Simulation summary

Compound; Symmetry; Theory; Result
ScAgS2; C2, No. 5; PBEsol; "transverse speed of sound in a polycrystal 2.267 km/s; elastic Debye temperature 284.9 K"
Ag2AlBO4; I-4, No. 82; PBEsol; formation energy -1.70 eV/atom
In3Al2NP4; R3m, No. 160; GFN1-xTB (tight binding); volume 22.3 Å³/atom
ordered TaTiGe0.5Si0.5; P4mm, No. 99; PBEsol; density of states within about 0.2 eV of the Fermi level 0.563 states/eV per atom